Simulation summary

HfZrO4 [P21], interstitial O, in the growth that favours it most by r2SCAN with HSE06 band edges -> E_form at the VBM (q = +2) 0.98 eV, E_form at the VBM (q = -1) 5.22 eV
ordered Ba0.5Ca0.5O [Pnma], calcium interstitial (Ca_i), Δμ at the growth limit of lowest defect ΔHf by r2SCAN with HSE06 band edges (remark: further charges may be stable) -> E_form at the VBM (q = +2) -2.40 eV
Bi3ScO6 [R-3], tin at the bismuth position (SnBi), Δμ at the growth limit of lowest defect ΔHf by r2SCAN with HSE06 band edges -> E_form at the VBM (q = +1) -0.80 eV
Sc2CF2 [P-3m1], carbon interstitial (C_i), Δμ at the growth limit of lowest defect ΔHf by r2SCAN+rVV10 with HSE06 band edges -> E_form at the VBM (q = +3) 0.07 eV, E_form at the VBM (q = +2) 0.73 eV
YAlF6 [Fm-3m], fluorine interstitial (F_i), Δμ at the growth limit of lowest defect ΔHf by r2SCAN with HSE06 band edges -> E_form at the VBM (q = +1) 0.91 eV
Ba2Y2O5 [C2/m], N on O's site, site 4i at 0.34 0 0.62, in the growth that favours it most by r2SCAN with HSE06 band edges -> E_form at the VBM (q = +2) -0.40 eV
MgCdO2 [Cm], Cl on O's site, site 2a at 0.31 0 0.46, in the growth that favours it most by r2SCAN with HSE06 band edges (remark: further charges may be stable) -> E_form at the VBM (q = 0) 0.83 eV
ordered GaAs0.25P0.75 [P-43m], manganese at the gallium position (MnGa), Δμ at the growth limit of lowest defect ΔHf by r2SCAN with HSE06 band edges -> E_form at the VBM (q = +1) 1.35 eV, E_form at the VBM (q = 0) 1.27 eV
brookite titanium(IV) oxide [Pbca], silicon at the titanium position (SiTi), Δμ at the growth limit of lowest defect ΔHf by r2SCAN with HSE06 band edges -> E_form at the VBM (q = +1) 0.47 eV, E_form at the VBM (q = 0) 1.15 eV
Na3Cd2AsO6 [C2/m], Li on Cd's site, in the growth that favours it most by r2SCAN with HSE06 band edges (remark: further charges may be stable) -> E_form at the VBM (q = 0) 0.99 eV
zircon-type scandium orthoarsenate [I4_1/amd], manganese at the scandium position (MnSc), Δμ at the growth limit of lowest defect ΔHf by r2SCAN with HSE06 band edges (remark: further charges may be stable) -> E_form at the VBM (q = +4) 0.77 eV, E_form at the VBM (q = +2) -0.07 eV, E_form at the VBM (q = +1) -0.22 eV, E_form at the VBM (q = 0) 1.26 eV
cubic perovskite barium zirconium oxide, chlorine at the oxygen position (ClO), Δμ at the growth limit of lowest defect ΔHf by r2SCAN with HSE06 band edges (remark: further charges may be stable) -> E_form at the VBM (q = +1) -1.56 eV
Bi2GeO5 [Cmc2_1], germanium on the bismuth site (GeBi), Δμ at the growth limit of lowest defect ΔHf by r2SCAN with HSE06 band edges -> E_form at the VBM (q = +2) -0.28 eV, E_form at the VBM (q = +1) -0.04 eV
CuHg2BS4 [I-4], manganese at the copper position (MnCu), Δμ at the growth limit of lowest defect ΔHf by r2SCAN with HSE06 band edges (remark: further charges may be stable) -> E_form at the VBM (q = +1) -0.36 eV
Ca3WO6 (tricalcium tungstate) [P2_1/c], calcium interstitial (Ca_i), Δμ at the growth limit of lowest defect ΔHf by r2SCAN with HSE06 band edges (remark: further charges may be stable) -> E_form at the VBM (q = +1) 0.00 eV
Ba2BiSbO6 [C2/m], lanthanum at the barium position (LaBa), Δμ at the growth limit of lowest defect ΔHf by r2SCAN with HSE06 band edges -> E_form at the VBM (q = +1) -0.61 eV, E_form at the VBM (q = -1) 4.43 eV